Simulation summary

formula & theory & result \\
\hline
(NH)_S in free-standing monolayer 2H-MoS$_2$ & HSE06 hybrid DFT & stable defect charge q (E$_F$ = midgap) 0.00 e; only thermodynamically stable charge state 0.00 e \\
Co adsorbed on free-standing single-layer 2H-WSe$_2$ & HSE06 hybrid DFT & stable defect charge q (E$_F$ = midgap) 1 e; stable charge state, max. 1 e; q$_{min}$ (stable charge states) 0.00 e \\